Computed values

- a shorted capacitor of wurtzite Ga0.67Sc0.33N (0001) between Ta(110) electrodes, 8 cation planes thick, ordered alloy with zigzag chains of the rarer cation, bcc Ta strained to fit the film, single domain, at the interface that the polarization points away from: r²SCAN+rVV10 (remark: not checked against measurements; the electrode is strained by up to 6.4%; an interface reacted) number of contacts from film N to electrode Ta, normalized by interface area 34.1 per nm², closest N(film)···Ta(electrode) contact 2.00 Å, average contact length d_avg from nitrogen in the film to tantalum in the electrode 2.17 Å, number of contacts from film Ga to electrode Ta, normalized by interface area 22.3 per nm², closest Ga(film)···Ta(electrode) contact 2.65 Å, average contact length d_avg from gallium in the film to tantalum in the electrode 2.93 Å